Simulation summary

Calculations on CSi3(11-20) surface (space group #160) (thickness t = 5.1 Å) with PBE yield a mean density of states in a window of roughly ±0.2 eV centred on EF of 0.352 states/eV per atom.

With PBE, we obtain for Cr2WP3(11-20) surface (space group #187) (thickness t = 9.3 Å) (remark: doubtful) a mean density of states in a window of roughly ±0.2 eV centred on EF of 1.080 states/eV per atom.

Calculations on MoW2 (space group #12) with PBEsol yield a mean density of states in a window of roughly ±0.2 eV centred on EF of 0.513 states/eV per atom.

Calculations on TiSi(010) surface (space group #65) (thickness t = 12.4 Å) with LDA yield a mean density of states in a window of roughly ±0.2 eV centred on EF of 0.683 states/eV per atom.

Calculations on BiAu3 (space group #59) with PBEsol yield a mean density of states in a window of roughly ±0.2 eV centred on EF of 0.444 states/eV per atom.

Calculations on In2RuLi(110) surface (space group #225) (thickness t = 11.4 Å) with r²SCAN yield a mean density of states in a window of roughly ±0.2 eV centred on EF of 0.529 states/eV per atom.

With r2SCAN+rVV10, we obtain for W2Ti(100) surface (space group #69) (thickness t = 9.5 Å) a mean density of states in a window of roughly ±0.2 eV centred on EF of 1.068 states/eV per atom.

With PBE, we obtain for the (001) surface of rock-salt TiN (space group Fm-3m) (8.5 Å film) a mean density of states in a window of roughly ±0.2 eV centred on EF of 0.532 states/eV per atom.

With r²SCAN, we obtain for Ba2N(11-20) surface (space group #166) (thickness t = 5.9 Å) a mean density of states in a window of roughly ±0.2 eV centred on EF of 0.542 states/eV per atom.

With r²SCAN, we obtain for zinc-blende BiGa(110) surface (thickness t = 6.7 Å) a mean density of states in a window of roughly ±0.2 eV centred on EF of 0.083 states/eV per atom.

With PBEsol, we obtain for CeCuSb2 (space group P4/nmm) (remark: doubtful) a mean density of states in a window of roughly ±0.2 eV centred on EF of 1.252 states/eV per atom.

Calculations on a sheet of 2H-TaS2 (space group P63/mmc) (2 layers) with WC yield a mean density of states in a window of roughly ±0.2 eV centred on EF of 0.740 states/eV per atom.

With PBEsol, we obtain for B2 AlNi(110) surface (space group #221) (thickness t = 10.2 Å) a mean density of states in a window of roughly ±0.2 eV centred on EF of 0.510 states/eV per atom.

Calculations on a (001) film of WSi2 (~12 Å thick) with RPBE yield a mean density of states in a window of roughly ±0.2 eV centred on EF of 0.494 states/eV per atom.

Calculations on Fe(111) surface (space group #225) (thickness t = 3.9 Å) with PBEsol (remark: doubtful) yield a mean density of states in a window of roughly ±0.2 eV centred on EF of 1.948 states/eV per atom.

Calculations on a (100) film of Ga4Na (~8 Å thick) with PBEsol (remark: doubtful) yield a mean density of states in a window of roughly ±0.2 eV centred on EF of 0.423 states/eV per atom.